Simulation summary

DD-PBE0 on HSE06 geometries run on beta-gallium(III) oxide (space group C2/m), Oᵢ-Oᵢ complex, charge -1, spin 1/2, about Ci symmetry, nucleus: Ga with 4 O at 1.84 to 1.88 Å, 2.48 Å from the atom with the most spin, mean of 2 alike (remark: this charge is never the stable one) finished: quadrupole coupling eQVzz/h of ⁶⁹Ga = -14.3 MHz, net spin on the atom (in its Voronoi cell) = 0.000 electrons
HSE06 hybrid DFT run on wurtzite gallium nitride (space group P6₃mc), Fe_Ga center, charge 0, spin 5/2, about C3v symmetry, nucleus: Ga with 4 N at 1.95 to 1.96 Å, 5.19 Å from the atom with the most spin finished: quadrupole coupling eQVzz/h of ⁶⁹Ga = 2.63 MHz, field-gradient asymmetry η = 0.00, net spin on the atom (in its Voronoi cell) = 0.000 electrons
r2SCAN on HSE06 geometries run on IGZO (space group P2/m), Pt_Ga center, Ga and Zn ordered in rows, charge 0, spin 1/2, about Cs symmetry, nucleus: Ga with 5 O at 1.88 to 2.14 Å, 5.46 Å from the atom with the most spin finished: quadrupole coupling eQVzz/h of ⁶⁹Ga = 6.73 MHz, net spin on the atom (in its Voronoi cell) = 0.001 electrons